Zr4PdAs (space group P4/mcc) was studied in r2SCAN, where its interband ε2 (0.5 eV) equals 69, its interband ε2 (0.75 eV) equals 61, its interband ε2 (1 eV) equals 52, its interband ε2 (1.25 eV) equals 34, its interband ε2 (1.5 eV) equals 27 and its interband ε2 (2 eV) equals 23. Y₃ScS₄ (space group Cmmm) was studied in r2SCAN (remark: metallic, and in good metals electrons carry most of the heat), where its bulk over shear modulus equals 2.01, its longitudinal sound speed equals 6.10 km/s, its transverse sound speed equals 3.33 km/s, its mean sound speed equals 3.72 km/s, its Debye temperature equals 406 K and its minimum lattice thermal conductivity equals 0.96 W/(m K). YCo₂GaC (space group Cmcm) was studied in r2SCAN, where its mean Bader charge (Y) equals 1.83 e, its mean Bader charge (Co) equals -0.17 e, its mean Bader charge (Ga) equals -0.20 e and its mean Bader charge (C) equals -1.29 e. Cd₆GeO₈ (space group Fm-3m) was studied in r2SCAN, where its nearest neighbours (Ge–O) equals 1.94 Å and its nearest neighbours (Cd–O) equals 2.32 Å. La2MgAl (space group Imm2) was studied in r2SCAN, where its resistivity times mean free path along worst axis equals 25.5 ×10⁻¹⁶ Ω m² and its spin polarisation of current equals -2 %. AgMnCrCl₆ (space group P-31c) was studied in r²SCAN+U, where its quadrupole coupling size (Cl) equals 22.6 MHz and its highest NQR line (Cl) equals 12.6 MHz. Within r²SCAN+U shifted to the HSE06 gap, Ac₂MgVO₆ (space group R-3) is found to have a refractive index at 589 nm (across c) of 2.21 and a refractive index at 589 nm (along c) of 2.24. Ra₂CmSbO₆ (space group Fm-3m) was studied in r2SCAN, where its formation energy equals -2.77 eV per atom.